formula	system	theory	remark	H − H(separated reactants) at 298 K [kJ mol⁻¹]
reactant complex of the gas-phase protolysis MnCp2 + CH3CH2OH → Mn(CH3CH2O)Cp + CpH	sextet	PBE0-D3(BJ)//ωB97X-D3(BJ)	not checked against measurements; a ground state's spin is unsure	-31.7
intermediate of the gas-phase reaction Hf(CH3O)(MeCp)2(CH3) + SiH(NH2)3 → HfH(MeCp)2(CH3) + Si(NH2)3(OCH3)	singlet, with both the old and the new bonds; second reactant: a molecular model of a hydride on nitride; surface modeled: silicon nitride	ωB97M-V//ωB97X-D3(BJ)	not checked against measurements	6.7
ligand-exchange intermediate for W(CH₃)₃F₃(g) + Al(CH₃)₃(g) → W(CH₃)₄F₂(g) + Al(CH₃)₂F(g)	2S+1 = 1, both reactant-side and product-side bonds present	PBE0-D3(BJ)//ωB97X-D3(BJ)	not checked against measurements	-75.8
pre-reactive complex of the gas-phase protonolysis reaction CoCl₂ + (CH₃)₃CNH₂ -> Co((CH₃)₃CNH)Cl + HCl	spin-3/2 state	ωB97M-V//ωB97X-D3(BJ)	not checked against measurements	-132.8
reactant complex of the gas-phase ligand exchange ScCp2Cl + AlH3 → ScHCpCl + AlH2Cp	total electron spin 0	PBE0-D3(BJ)//ωB97X-D3(BJ)	not checked against measurements	-162.3
ligand-exchange intermediate for WH₃Cl₂(g) + AlH₃(g) → WH₄Cl(g) + AlH₂Cl(g)	2S+1 = 2, both reacting bonds (old and new) present	ωB97M-V//ωB97X-D3(BJ)	not checked against measurements; strong spin-orbit coupling is left out	-145.8
pre-reactive complex for gas-phase ligand exchange between RhCl(PF₃)₂ and SiH₂I₂ to form RhI(PF₃)₂ and SiH₂ClI	total electron spin 0	PBE0-D3(BJ)//ωB97X-D3(BJ)	not checked against measurements	-93.5
pre-reactive complex for the protonolysis reaction Ru(NH₂)Cl₃ + NH₃ → Ru(NH₂)₂Cl₂ + HCl in the gas phase	total electron spin 0	r2SCAN-D4//ωB97X-D3(BJ)	not checked against measurements	-130.6
the reactant complex of the gas-phase protolysis In(CH3)3 + CH3SH → In(CH3S)(CH3)2 + CH4	singlet	ωB97M-V//ωB97X-D3(BJ)	not checked against measurements	-41.1
pre-reaction complex for MoOCl₄ + SiH₃OSiOSiH₃ → MoO(SiCl(OSiH₃)₂)Cl₃ in the gas phase	singlet; second reactant: a molecular model of a twofold Si, which is a silylene; surface modeled: silica	PW6B95-D3(BJ)//ωB97X-D3(BJ)	not checked against measurements	-55.5
entrance-channel complex of the gas-phase IrCl(CO)₂ + HI → IrHClI(CO)₂ oxidative addition	total electron spin 0	ωB97M-V//ωB97X-D3(BJ)	not checked against measurements	-74.8
reactant complex of the gas-phase protolysis TaH3Cp2 + HBr → TaH3CpBr + CpH	total electron spin 0	r2SCAN-D4//ωB97X-D3(BJ)	not checked against measurements	-36.9
RC for the gas-phase protolysis WOF₄ + CH₃C(O)OH → WO(CH₃C(O)O)F₃ + HF	total electron spin 0	PBE0-D3(BJ)//ωB97X-D3(BJ)	not checked against measurements	-91.4
reactant complex of the gas-phase ligand exchange B(CH3)3 + SiH3N(CH3)2 → B(CH3)2(N(CH3)2) + SiH3CH3	total electron spin 0	r2SCAN-D4//ωB97X-D3(BJ)	not checked against measurements	-38.8
the product complex of the gas-phase ligand exchange GeH4 + AlI3 → GeH3I + AlHI2	singlet	PW6B95-D3(BJ)//ωB97X-D3(BJ)	not checked against measurements	18.4
product complex of the gas-phase protolysis Mo((CH3)3CN)2(N(CH3)2)2 + CH3OH → Mo((CH3)3CN)2(N(CH3)2)(CH3O) + HN(CH3)2	total electron spin 0	PBE0-D3(BJ)//ωB97X-D3(BJ)	not checked against measurements	-57.5
pre-reactive complex for gas-phase ligand exchange between TaH₂F₃ and BH₃ to form TaH₃F₂ and BH₂F	total electron spin 0	ωB97M-V//ωB97X-D3(BJ)	not checked against measurements	-176.2
pre-reactive complex for the protonolysis reaction W(CH₃O)Br₄ + CH₃OH → W(CH₃O)₂Br₃ + HBr in the gas phase	in the doublet electronic state	ωB97M-V//ωB97X-D3(BJ)	not checked against measurements; strong spin-orbit coupling is left out	-95.4
the product complex of the gas-phase ligand exchange ZrHF3 + SiH4 → ZrH2F2 + SiH3F	singlet	PBE0-D3(BJ)//ωB97X-D3(BJ)	not checked against measurements	74.3
intermediate complex on the reactant side of the transition state for the gas-phase insertion BCl₃ + SiHCl → BCl₂SiHCl₂	total electron spin 0	PW6B95-D3(BJ)//ωB97X-D3(BJ)	not checked against measurements	-72.1
the reactant complex of the gas-phase protolysis Ru(Me-amd)2(CO)2 + CH3CH(CH3)OH → Ru(CH3CH(CH3)O)(Me-amd)(CO)2 + HMe-amd	singlet; HMe-amd: N,N'-dimethylacetamidine, Me-amd: N,N'-dimethylacetamidinate	ωB97M-V//ωB97X-D3(BJ)	not checked against measurements	-32.6
reactant complex of the gas-phase abstraction Ru(cymene)(tmm) + CH3 → Ru(cyclo[C(CH(CH2)(CH3))CHCHC(CH3)CHCH])(tmm) + CH4	doublet; cymene: p-cymene, tmm: trimethylenemethane	r2SCAN-D4//ωB97X-D3(BJ)	not checked against measurements	-3.3
pre-reactive complex for the protonolysis reaction AlH(CH₃)₂ + PH₃ → Al(CH₃)₂(PH₂) + H₂ in the gas phase	total electron spin 0	PW6B95-D3(BJ)//ωB97X-D3(BJ)	not checked against measurements	-47.2
product-side complex on the gas-phase ligand-exchange pathway from Nb(CH₃O)₅ + AlCl₃ to Nb(CH₃O)₄Cl + Al(CH₃O)Cl₂	total electron spin 0	PBE0-D3(BJ)//ωB97X-D3(BJ)	not checked against measurements	-243.2